First-principles data

At the MACE-MPA-0 (machine-learned potential) level, Ga5N2SbAs2 [P1] shows a formation energy of -0.1 eV per atom.